Relaxed structures from a DFT study of one Pb atom on free-standing monolayer 1T-PtSe2 with one Pt vacancy

They can include metastable forms and reference structures, such as a clean host or a free molecule. Learned potentials proposed many of the starting structures, and made any amorphous part.

A slab (PbPt15Se32), relaxed in r2SCAN+rVV10:
48
Lattice="14.737 0 0 -7.3685 12.7626 0 0 0 17" pbc="T T F"
Se 1.91 1.056 6.435
Se 12.834 1.056 6.434
Se 5.491 0.99 6.485
Se 9.253 0.991 6.485
Se 3.676 4.143 6.501
Se 11.068 4.143 6.501
Se 0.004 4.179 6.537
Se 7.372 4.172 6.517
Se -1.835 7.371 6.504
Se 1.843 7.371 6.504
Se -3.754 10.537 6.536
Se 3.762 10.537 6.536
Se 0.004 10.552 6.482
Se 5.564 7.423 6.553
Se 9.181 7.424 6.553
Se 7.372 12.432 6.885
Pt 5.526 3.107 7.837
Pt 9.219 3.107 7.837
Pt 0.004 6.314 7.842
Pt 3.683 6.3 7.823
Pt 11.061 6.3 7.823
Pt -1.857 9.496 7.824
Pt 1.865 9.496 7.824
Pt 0.004 12.681 7.796
Pt 1.837 3.115 7.877
Pt 12.907 3.115 7.877
Pt 7.372 6.302 7.864
Pt 5.529 9.453 7.947
Pt 9.215 9.453 7.947
Pt -3.699 12.684 7.85
Pt 3.706 12.684 7.85
Se 7.372 2.038 9.144
Se -1.843 11.64 9.12
Se 1.851 11.64 9.12
Se 3.687 2.046 9.182
Se 11.057 2.046 9.182
Se -1.846 5.25 9.163
Se 1.853 5.25 9.163
Se 5.518 5.232 9.163
Se 9.227 5.232 9.163
Se -3.554 8.347 9.226
Se 3.561 8.347 9.226
Se 0.004 8.445 9.163
Se 7.372 8.427 9.204
Se 0.004 2.466 9.448
Se -5.168 11.407 9.434
Se 5.175 11.407 9.433
Pb 7.372 12.675 10.566

A slab (PbPt15Se32), relaxed in r2SCAN+rVV10:
48
Lattice="14.737 0 0 -7.3685 12.7626 0 0 0 17" pbc="T T F"
Pb 7.372 10.299 6.821
Se 1.934 1.119 7.326
Se 12.81 1.119 7.327
Se 5.517 1.028 7.422
Se 9.227 1.028 7.422
Se 0.004 4.247 7.408
Se 3.701 4.219 7.408
Se 7.372 4.215 7.435
Se 11.043 4.219 7.408
Se -1.838 7.407 7.43
Se 1.846 7.407 7.429
Se 5.541 7.417 7.441
Se 9.204 7.418 7.442
Se -3.707 10.59 7.415
Se 0.004 10.611 7.403
Se 3.714 10.59 7.414
Se 7.372 12.664 8.577
Pt 1.844 3.178 8.735
Pt 12.9 3.178 8.735
Pt -1.845 9.535 8.743
Pt 1.853 9.535 8.742
Pt -3.698 12.731 8.728
Pt 0.004 12.727 8.746
Pt 3.705 12.731 8.728
Pt 5.528 3.153 8.754
Pt 9.216 3.153 8.754
Pt 3.673 6.339 8.765
Pt 7.372 6.339 8.771
Pt 11.072 6.339 8.766
Pt 0.004 6.354 8.763
Pt 5.528 9.515 8.774
Pt 9.217 9.515 8.775
Se 3.674 2.09 10.067
Se 7.372 2.086 10.08
Se 11.07 2.09 10.068
Se -1.823 5.261 10.082
Se 1.831 5.261 10.082
Se 5.523 5.278 10.086
Se 9.221 5.278 10.086
Se 0.004 8.491 10.073
Se 7.372 8.486 10.074
Se -5.48 11.597 10.082
Se 5.487 11.596 10.082
Se -1.871 11.668 10.058
Se 1.878 11.668 10.057
Se 0.004 2.317 10.163
Se -3.533 8.399 10.179
Se 3.54 8.399 10.178

A slab (PbPt15Se32), relaxed in r2SCAN+rVV10:
48
Lattice="14.737 0 0 -7.3685 12.7626 0 0 0 17" pbc="T T F"
Se 6.405 12.534 6.3
Se 12.287 1.244 7.231
Se 2.211 1.019 7.584
Se 0.046 4.162 7.571
Se 10.999 4.267 7.618
Se 9.122 1.014 7.672
Se 3.737 4.196 7.686
Se 7.367 4.248 7.71
Se -1.831 7.394 7.691
Se 1.867 7.376 7.68
Se 5.581 7.454 7.74
Se 3.716 10.54 7.696
Se 5.575 0.995 7.757
Se 9.186 7.525 7.785
Se -3.681 10.57 7.835
Se 0.01 10.564 7.762
Pt 12.894 3.11 8.837
Pb 7.583 12.098 8.798
Pt 1.874 3.064 8.932
Pt 3.621 12.711 8.94
Pt 5.555 3.149 9.048
Pt 9.206 3.159 8.995
Pt 0.024 6.275 8.964
Pt 3.701 6.317 9.027
Pt 11.064 6.341 9.024
Pt 1.866 9.481 9.049
Pt 7.385 6.363 9.075
Pt -1.819 9.484 9.09
Pt 5.506 9.499 9.124
Pt -3.567 12.696 9.141
Pt 0.025 12.69 9.091
Pt -5.499 9.561 9.207
Se -0.029 1.996 10.114
Se 11.078 2.082 10.242
Se -1.808 5.181 10.261
Se 1.837 5.19 10.29
Se 3.708 2.101 10.373
Se 7.403 2.087 10.377
Se 5.54 5.274 10.37
Se 9.235 5.267 10.355
Se 0.028 8.352 10.371
Se 3.65 8.412 10.379
Se 7.356 8.488 10.439
Se 1.889 11.602 10.389
Se 5.351 11.626 10.404
Se -3.58 8.367 10.45
Se -1.75 11.585 10.478
Se -5.185 11.576 10.7

A slab (PbPt15Se32), relaxed in r2SCAN+rVV10:
48
Lattice="14.737 0 0 -7.3685 12.7626 0 0 0 17" pbc="T T F"
Pb 7.367 10.37 6.873
Se -0.002 0.532 6.977
Se 2.456 1.147 6.999
Se 12.277 1.149 7
Se -0.002 4.213 7.141
Se 3.796 4.275 7.313
Se 10.937 4.275 7.314
Se 5.625 1.028 7.408
Se 9.108 1.028 7.408
Se 7.366 4.263 7.414
Se -1.858 7.39 7.352
Se 1.854 7.39 7.352
Se 5.527 7.446 7.434
Se 9.205 7.446 7.434
Se -3.655 10.579 7.41
Se -0.002 10.594 7.423
Se 3.651 10.579 7.41
Pt 1.906 3.103 8.43
Pt 12.826 3.104 8.431
Pt -0.002 6.279 8.613
Pt 5.549 3.17 8.718
Pt 9.184 3.17 8.718
Pt 3.674 6.327 8.715
Pt 11.058 6.327 8.716
Pt -1.835 9.488 8.73
Pt 1.832 9.488 8.729
Pt -3.607 12.714 8.696
Pt 3.603 12.714 8.696
Pt 7.366 6.386 8.761
Pt -5.495 9.572 8.772
Pt 5.491 9.572 8.771
Pt -0.002 12.698 8.797
Se -0.003 1.68 9.189
Se -1.792 5.13 9.906
Se 1.788 5.129 9.905
Se 3.655 2.107 9.953
Se 11.077 2.107 9.954
Se -0.002 8.368 10.024
Se -5.434 11.644 10.008
Se 5.429 11.644 10.007
Se 7.366 2.094 10.085
Se 5.519 5.294 10.061
Se 9.213 5.294 10.061
Se -3.563 8.38 10.127
Se 3.559 8.38 10.126
Se 7.366 8.551 10.058
Se -1.833 11.584 10.12
Se 1.829 11.584 10.12

A slab (PbPt15Se32), relaxed in r2SCAN+rVV10:
48
Lattice="14.737 0 0 -7.3685 12.7626 0 0 0 17" pbc="T T F"
Se -6.409 12.558 6.302
Se 2.445 1.269 7.234
Se 12.522 1.045 7.584
Se -0.05 4.188 7.572
Se 3.733 4.291 7.617
Se 5.61 1.04 7.673
Se 10.996 4.221 7.686
Se 7.365 4.272 7.709
Se -1.871 7.402 7.68
Se 1.827 7.42 7.69
Se 9.152 7.48 7.74
Se -3.721 10.566 7.699
Se 9.157 1.021 7.756
Se 5.547 7.55 7.783
Se -0.016 10.59 7.761
Se 3.677 10.597 7.832
Pt 1.839 3.137 8.838
Pb 7.15 12.126 8.802
Pt 12.859 3.09 8.933
Pt -3.625 12.737 8.942
Pt 5.527 3.185 8.995
Pt 9.178 3.174 9.048
Pt -0.028 6.301 8.964
Pt 11.032 6.343 9.026
Pt 3.668 6.367 9.022
Pt -1.871 9.507 9.05
Pt 7.348 6.389 9.073
Pt 1.814 9.51 9.088
Pt 9.225 9.524 9.125
Pt -0.029 12.716 9.091
Pt 3.562 12.722 9.14
Pt 5.495 9.587 9.204
Se 0.025 2.025 10.116
Se 3.655 2.109 10.245
Se -1.841 5.218 10.29
Se 1.804 5.208 10.262
Se 7.329 2.113 10.377
Se 11.025 2.126 10.373
Se 5.498 5.293 10.354
Se 9.193 5.3 10.369
Se -3.653 8.436 10.38
Se -0.031 8.379 10.37
Se 3.578 8.395 10.445
Se 7.375 8.512 10.438
Se -1.893 11.627 10.39
Se -5.355 11.651 10.407
Se 1.745 11.61 10.477
Se 5.18 11.603 10.698

A slab (PbPt15Se32), relaxed in r2SCAN+rVV10:
48
Lattice="14.737 0 0 -7.3685 12.7626 0 0 0 17" pbc="T T F"
Se 0.001 1.001 6.22
Se 2.063 1.189 7.452
Se 12.677 1.189 7.452
Se 5.471 0.982 7.71
Se 9.269 0.982 7.71
Se 0.001 4.238 7.687
Se 3.723 4.231 7.711
Se 11.016 4.231 7.711
Se 0.001 10.537 7.742
Se 7.37 4.197 7.764
Se -1.846 7.384 7.791
Se 1.849 7.384 7.791
Se -3.766 10.504 7.836
Se 3.769 10.504 7.836
Se 5.569 7.441 7.869
Se 9.171 7.441 7.869
Pt 1.843 3.141 8.977
Pt 12.896 3.141 8.977
Pt 0.002 12.688 9.027
Pt 5.518 3.113 9.058
Pt 9.222 3.114 9.059
Pt 0.001 6.312 9.101
Pt 3.678 6.308 9.12
Pt 11.062 6.308 9.12
Pt -1.854 9.494 9.113
Pt 1.857 9.494 9.113
Pt -3.697 12.641 9.107
Pt 3.699 12.641 9.107
Pt 7.37 6.299 9.161
Pt 5.498 9.439 9.306
Pt 9.241 9.439 9.306
Pb 7.37 12.19 9.271
Se 7.37 2.041 10.365
Se 3.647 2.055 10.354
Se 11.093 2.055 10.354
Se 0.001 2.192 10.395
Se -1.822 5.186 10.388
Se 1.825 5.186 10.388
Se 5.511 5.208 10.434
Se 9.228 5.208 10.434
Se -1.816 11.647 10.382
Se 1.819 11.647 10.382
Se -3.537 8.352 10.54
Se 0.002 8.431 10.452
Se 3.54 8.352 10.54
Se 7.37 8.402 10.554
Se -5.157 11.44 10.78
Se 5.16 11.44 10.78

A slab (PbPt15Se32), relaxed in r2SCAN+rVV10:
48
Lattice="14.737 0 0 -7.3685 12.7626 0 0 0 17" pbc="T T F"
Se -0.001 0.244 6.678
Pb 7.368 10.009 6.944
Se 2.111 1.196 7.372
Se 12.624 1.196 7.373
Se -0.001 4.253 7.525
Se 5.518 1.032 7.59
Se 9.217 1.03 7.59
Se 3.733 4.239 7.554
Se 7.368 4.211 7.632
Se 11.003 4.238 7.554
Se -1.845 7.407 7.602
Se 1.843 7.407 7.602
Se 5.544 7.386 7.607
Se 9.191 7.386 7.608
Se -3.72 10.582 7.594
Se -0.001 10.602 7.582
Se 3.717 10.582 7.593
Pt 1.837 3.171 8.835
Pt 12.898 3.17 8.835
Pt 5.519 3.147 8.936
Pt 9.216 3.146 8.936
Pt -0.001 6.341 8.92
Pt 3.665 6.336 8.944
Pt 11.071 6.336 8.944
Pt -1.855 9.535 8.916
Pt 1.853 9.535 8.915
Pt -3.754 12.717 8.892
Pt -0.001 12.72 8.92
Pt 3.751 12.717 8.892
Pt 7.368 6.334 8.967
Pt 5.52 9.53 8.963
Pt 9.215 9.531 8.964
Se 3.634 2.087 10.219
Se 11.102 2.087 10.219
Se -1.82 5.219 10.221
Se 1.818 5.22 10.221
Se -0.001 8.474 10.245
Se -5.555 11.602 10.196
Se 5.552 11.601 10.196
Se -1.879 11.674 10.221
Se 1.876 11.674 10.221
Se 7.368 2.076 10.26
Se 0 2.323 10.283
Se 5.511 5.272 10.273
Se 9.224 5.272 10.272
Se -3.58 8.412 10.322
Se 3.578 8.412 10.322
Se 7.368 8.494 10.261
